Calculations on rhombohedral TiCr$_4$Mo$_2$ [R$\bar{3}$m] with LAK yield a mean density of states in a window of roughly ±0.2 eV centred on E$_F$ of 0.493 states/eV per atom.
Calculations on PbSe2 [Pbcn] with DFT-LDA yield a cell volume per atom of 29.8 Å3/atom.
With HISS, we obtain for cubic GdAg$_2$In [Pm$\bar{3}$m] a theoretical electronic band gap of 0.00 eV.
With HSE, we obtain for orthorhombic Au$_4$In [Imma] a mean density of states in a window of roughly ±0.2 eV centred on E$_F$ of 0.257 states/eV per atom.
Calculations on tetragonal CS$_2$ [P4$_2$/mnm] (+1.5% biaxial strain in the (001) plane) with HSE06+D3 yield a cell volume per atom of 31.5 Å3/atom.
Calculations on rhombohedral Nb$_2$CSe$_2$ [R$\bar{3}$m] (+2% biaxial strain in the (0001) plane) with OFR2 yield a theoretical electronic band gap of 0.00 eV.
Calculations on cubic ThRhAs [F$\bar{4}$3m] with HSE yield a 50th-percentile optical transition energy of 3.874 eV.
Calculations on GaAl4Sb2As3 [I-4m2] with GGA-PBEsol yield an electron band mass of 0.12 m₀.
With MACE-MPA-0 (machine-learned potential), we obtain for orthorhombic Fe$_3$Tl$_2$B$_2$ [Cmmm] a formation energy from the elements of 0.24 eV atom⁻¹.
With r²SCAN, we obtain for CoAu5Al2Bi2 [P3m1] a mean density of states in a window of roughly ±0.2 eV centred on E$_F$ of 0.415 states/eV per atom.
Calculations on Ni3Ga [Fm-3m] with LAK yield a formation energy from the elements of -0.15 eV atom⁻¹.
With HSE, we obtain for monoclinic InCu$_3$Se$_2$ [C2/m] a theoretical electronic band gap of 0.77 eV.